Q: What does PBEsol give for a neutral interstitial H atom in trigonal selenium (cell size N$_{atoms}$ = 27)?
A: The largest shift of a host atom is 0.474 Å.

Q: What does PBE give for a neutral interstitial H atom in germanium in R$\bar{3}$m (32-atom supercell at +2% (111) epitaxial strain)?
A: The largest shift of a host atom is 0.440 Å.

Task: estimate the PBE+D3(BJ) result for a neutral Hf interstitial in HfZrSSe3 in P3m1 (under +0.75% of biaxial strain in the (0001) plane, 24-atom cell).
Answer: largest shift of a host atom 2.677 Å

Task: estimate the PBE result for a neutral interstitial C atom in A15 niobium-tin in Pm$\bar{3}$n (cell size N$_{atoms}$ = 32).
Answer: largest shift of a host atom 0.140 Å

Task: estimate the PBE result for a neutral interstitial H atom in ordered Sn$_{0.125}$Si$_{0.375}$Ge$_{0.5}$ in Amm2 (cell size N$_{atoms}$ = 32).
Answer: largest shift of a host atom 0.534 Å

Q: What does r2SCAN give for a neutral interstitial B atom in C49 zirconium disilicide (cell size N$_{atoms}$ = 30)?
A: The largest shift of a host atom is 0.270 Å.

Task: estimate the PBEsol result for a neutral Te interstitial in Y$_2$TeO$_6$ in R$\bar{3}$ (cell size N$_{atoms}$ = 36).
Answer: largest shift of a host atom 0.341 Å

Task: estimate the PBE result for a neutral N vacancy (site 4 of 8) in Sn3GeSi2N8 in Pm (28-atom cell).
Answer: largest shift of a host atom 0.945 Å